ZnC$_2$O$_4$N$_4$H$_6$ (Pc) by r²SCAN+rVV10 => N 2p PDOS per atom integrated over occupied states 3.8, barycentre of the filled part of the N 2p band referenced to the valence band edge E$_v$ -5.52 eV, H 1s PDOS per atom integrated over occupied states 0.5, barycentre of the filled part of the H 1s band referenced to the valence band edge E$_v$ -7.44 eV
Sr2Cu4Sn3Ge (P-4m2) by r²SCAN => Cu 3d PDOS per atom integrated over occupied states 9.7, occupied Cu 3d band center relative to the Fermi level -3.19 eV, Sn 5s PDOS per atom integrated over occupied states 1.6, occupied Sn 5s band center relative to the Fermi level -7.41 eV, Sn 5p PDOS per atom integrated over occupied states 3.4, occupied Sn 5p band center relative to the Fermi level -2.54 eV
Ca$_3$In$_2$Sn$_3$ (Cmcm) by r²SCAN => Sn 5p PDOS per atom integrated over occupied states 3.3, occupied Sn 5p band center relative to the Fermi level -2.49 eV
CuRb$_2$S$_4$V (Fddd) by r²SCAN+rVV10 => S 3p PDOS per atom integrated over occupied states 4.8, barycentre of the filled part of the S 3p band referenced to the valence band edge E$_v$ -2.53 eV
Ba$_2$BiO$_6$Y (C2/m) by r²SCAN => Ba 5p PDOS per atom integrated over occupied states 5.9, barycentre of the filled part of the Ba 5p band referenced to the valence band edge E$_v$ -10.46 eV, Y 4d PDOS per atom integrated over occupied states 1.3, barycentre of the filled part of the Y 4d band referenced to the valence band edge E$_v$ -2.05 eV, Bi 6s PDOS per atom integrated over occupied states 0.9, barycentre of the filled part of the Bi 6s band referenced to the valence band edge E$_v$ -8.10 eV
FeB-type NiY (Pnma) by r²SCAN => Y 4d PDOS per atom integrated over occupied states 2.1, occupied Y 4d band center relative to the Fermi level -2.00 eV, Ni 3d PDOS per atom integrated over occupied states 8.9, occupied Ni 3d band center relative to the Fermi level -1.86 eV
Fr$_2$Te (Fm$\bar{3}$m) by r²SCAN+rVV10 => Te 5s PDOS per atom integrated over occupied states 1.9, barycentre of the filled part of the Te 5s band referenced to the valence band edge E$_v$ -8.99 eV, Te 5p PDOS per atom integrated over occupied states 5.3, barycentre of the filled part of the Te 5p band referenced to the valence band edge E$_v$ -0.34 eV
BaCu$_2$Sb$_2$Se$_6$ (P$\bar{1}$) by r²SCAN+rVV10 => Sb 5p PDOS per atom integrated over occupied states 2.6, Se 4p PDOS per atom integrated over occupied states 4.7, barycentre of the filled part of the Se 4p band referenced to the valence band edge E$_v$ -2.79 eV